Relaxed structures from a DFT study of these cases:
- atomic H on the Al-terminated γ-TiAl(110) surface; indices of the four-atom cell, 1.5 H atoms/nm²
- subsurface interstitial H under the Al-terminated γ-TiAl(110) surface; indices of the four-atom cell, 1.5 H atoms/nm²
- inward diffusion of H at the Al-terminated γ-TiAl(110) surface; indices of the four-atom cell, 1.5 H atoms/nm²
- outward diffusion of H at the Al-terminated γ-TiAl(110) surface; indices of the four-atom cell, 1.5 H atoms/nm²
- the transition state for diffusion of H into the Al-terminated γ-TiAl(110) surface; indices of the four-atom cell, 1.5 H atoms/nm²

They can include metastable forms, forms that only their symmetry keeps from distorting, and reference structures, such as a clean host or a free molecule. Many lattices were held, and may come from another functional. Learned potentials proposed many of the starting structures, and made any amorphous part.

A slab (30 Al, 1 H and 24 Ti atoms), relaxed in rev-vdW-DF2 with the first 18 atoms held:
55
Lattice="8.5959 0 0 -2.7507 7.9604 0 0 0 24.7" pbc="T T F"
Al 4.298 0 5.5
Al -0.459 1.327 5.5
Al 3.381 2.654 5.5
Al -1.375 3.98 5.5
Al 2.464 5.307 5.5
Al -2.292 6.634 5.5
Ti 1.92 0.663 6.904
Ti 5.759 1.99 6.904
Ti 1.003 3.317 6.904
Ti 4.842 4.644 6.904
Ti 0.086 5.97 6.904
Ti 3.925 7.297 6.904
Al 4.298 0 8.307
Al -0.459 1.327 8.307
Al 3.381 2.654 8.307
Al -1.375 3.98 8.307
Al 2.464 5.307 8.307
Al -2.292 6.634 8.307
Ti 1.933 0.663 9.729
Ti 5.747 1.995 9.724
Ti 1.009 3.325 9.73
Ti 4.839 4.643 9.735
Ti 0.09 5.973 9.737
Ti 3.919 7.286 9.724
Al 4.302 0.001 11.123
Al -0.426 1.338 11.054
Al 3.373 2.659 11.122
Al 7.22 3.975 11.129
Al 2.46 5.302 11.124
Al -2.295 6.641 11.13
Ti 1.939 0.673 12.519
H 7.179 0.998 12.542
Ti 5.72 2.008 12.518
Ti 1.011 3.32 12.52
Ti 4.841 4.645 12.52
Ti 0.089 5.975 12.514
Ti 3.906 7.263 12.517
Al 4.304 0.002 13.946
Al 3.375 2.66 13.949
Al 7.22 3.973 13.937
Al 2.46 5.305 13.944
Al -2.297 6.647 13.935
Al -0.419 1.342 14.02
Ti 1.937 0.667 15.372
Ti 5.742 1.997 15.39
Ti 1.01 3.329 15.373
Ti 4.845 4.65 15.371
Ti 0.086 5.974 15.362
Ti 3.918 7.288 15.39
Al -0.459 1.33 16.706
Al 3.375 2.661 16.691
Al -1.372 3.987 16.68
Al 2.459 5.308 16.688
Al -2.286 6.638 16.68
Al 1.542 7.959 16.69

A slab (30 Al, 1 H and 24 Ti atoms), relaxed in rev-vdW-DF2 with the first 18 atoms held:
55
Lattice="8.5959 0 0 -2.7507 7.9604 0 0 0 24.7" pbc="T T F"
Al 4.298 0 5.5
Al -0.459 1.327 5.5
Al 3.381 2.654 5.5
Al -1.375 3.98 5.5
Al 2.464 5.307 5.5
Al -2.292 6.634 5.5
Ti 1.92 0.663 6.904
Ti 5.759 1.99 6.904
Ti 1.003 3.317 6.904
Ti 4.842 4.644 6.904
Ti 0.086 5.97 6.904
Ti 3.925 7.297 6.904
Al 4.298 0 8.307
Al -0.459 1.327 8.307
Al 3.381 2.654 8.307
Al -1.375 3.98 8.307
Al 2.464 5.307 8.307
Al -2.292 6.634 8.307
Ti 1.9 0.661 9.731
Ti 5.762 2.002 9.724
Ti 0.987 3.308 9.729
Ti 4.852 4.639 9.724
Ti 0.069 5.966 9.735
Ti 3.945 7.306 9.709
Al 4.234 0.06 11.129
Al 8.126 1.328 11.128
Al 3.376 2.654 11.126
Al 7.213 3.98 11.125
Al 2.45 5.225 11.128
Al 6.292 6.634 11.128
H 2.95 6.962 11.136
Ti 1.896 0.664 12.525
Ti 5.763 2.006 12.53
Ti 0.984 3.311 12.524
Ti 4.852 4.642 12.53
Ti 0.065 5.968 12.519
Ti 3.949 7.311 12.559
Al 4.295 0.002 13.935
Al 3.376 2.658 13.936
Al 7.217 3.985 13.948
Al 2.46 5.315 13.935
Al -0.458 1.334 13.957
Al -2.29 6.639 13.955
Ti 1.92 0.671 15.368
Ti 5.754 1.995 15.372
Ti 1 3.325 15.366
Ti 4.839 4.651 15.372
Ti 0.081 5.976 15.365
Ti 3.922 7.303 15.392
Al 4.29 0.006 16.68
Al -0.458 1.339 16.689
Al 3.375 2.661 16.677
Al -1.378 3.988 16.683
Al 2.457 5.312 16.679
Al -2.29 6.641 16.689

A slab (30 Al, 1 H and 24 Ti atoms), relaxed in rev-vdW-DF2 with the first 18 atoms held:
55
Lattice="8.5959 0 0 -2.7507 7.9604 0 0 0 24.7" pbc="T T F"
Al 4.298 0 5.5
Al -0.459 1.327 5.5
Al 3.381 2.654 5.5
Al -1.375 3.98 5.5
Al 2.464 5.307 5.5
Al -2.292 6.634 5.5
Ti 1.92 0.663 6.904
Ti 5.759 1.99 6.904
Ti 1.003 3.317 6.904
Ti 4.842 4.644 6.904
Ti 0.086 5.97 6.904
Ti 3.925 7.297 6.904
Al 4.298 0 8.307
Al -0.459 1.327 8.307
Al 3.381 2.654 8.307
Al -1.375 3.98 8.307
Al 2.464 5.307 8.307
Al -2.292 6.634 8.307
Ti 1.919 0.663 9.729
Ti 5.76 1.99 9.734
Ti 1.002 3.317 9.73
Ti 4.842 4.643 9.731
Ti 0.086 5.97 9.729
Ti 3.926 7.297 9.734
Al -0.456 1.328 11.119
Al 3.38 2.655 11.116
Al -1.374 3.981 11.117
Al 2.464 5.306 11.116
Al -2.291 6.633 11.117
Al 1.545 7.959 11.116
Ti 1.923 0.665 12.502
Ti 5.756 1.991 12.501
Ti 1.009 3.322 12.505
Ti 4.842 4.644 12.505
Ti 0.083 5.966 12.504
Ti 3.925 7.295 12.502
H 6.159 0.643 13.899
Al -0.396 1.349 13.93
Al 3.379 2.654 13.927
Al -1.374 3.978 13.925
Al 2.463 5.307 13.927
Al -2.291 6.637 13.926
Al 1.477 7.934 13.931
Ti 5.751 2.003 15.342
Ti 4.845 4.645 15.349
Ti 3.928 7.281 15.343
Ti 1.923 0.666 15.365
Ti 1.007 3.323 15.36
Ti 0.083 5.963 15.359
Al 4.305 -0.001 16.664
Al 8.129 1.325 16.659
Al 3.386 2.658 16.666
Al 7.216 3.977 16.665
Al 2.469 5.308 16.666
Al 6.3 6.632 16.664

A slab (30 Al, 1 H and 24 Ti atoms), relaxed in rev-vdW-DF2 with the first 18 atoms held:
55
Lattice="8.5959 0 0 -2.7507 7.9604 0 0 0 24.7" pbc="T T F"
Al 4.298 0 5.5
Al -0.459 1.327 5.5
Al 3.381 2.654 5.5
Al -1.375 3.98 5.5
Al 2.464 5.307 5.5
Al -2.292 6.634 5.5
Ti 1.92 0.663 6.904
Ti 5.759 1.99 6.904
Ti 1.003 3.317 6.904
Ti 4.842 4.644 6.904
Ti 0.086 5.97 6.904
Ti 3.925 7.297 6.904
Al 4.298 0 8.307
Al -0.459 1.327 8.307
Al 3.381 2.654 8.307
Al -1.375 3.98 8.307
Al 2.464 5.307 8.307
Al -2.292 6.634 8.307
Ti 1.917 0.666 9.724
Ti 5.766 1.996 9.727
Ti 1.001 3.316 9.729
Ti 4.836 4.638 9.727
Ti 0.088 5.967 9.725
Ti 3.925 7.297 9.723
Al 4.362 0.026 11.119
Al -0.458 1.324 11.118
Al 3.381 2.65 11.118
Al -1.376 3.985 11.118
Al 2.463 5.309 11.118
Al 6.24 6.609 11.118
H -0.35 7.305 11.119
Ti 1.914 0.667 12.514
Ti 5.766 1.996 12.511
Ti 1.001 3.317 12.509
Ti 4.836 4.638 12.512
Ti 0.087 5.966 12.514
Ti 3.925 7.297 12.516
Al 4.297 0.001 13.927
Al 8.135 1.328 13.93
Al 3.381 2.654 13.929
Al 7.219 3.98 13.929
Al 2.465 5.306 13.93
Al 6.302 6.632 13.927
Ti 1.919 0.664 15.347
Ti 5.757 1.99 15.349
Ti 1.002 3.317 15.346
Ti 4.843 4.644 15.35
Ti 0.085 5.969 15.347
Ti 3.924 7.297 15.35
Al -0.458 1.327 16.663
Al 3.38 2.653 16.663
Al -1.375 3.979 16.663
Al 2.462 5.305 16.663
Al -2.292 6.633 16.663
Al 1.546 7.959 16.663
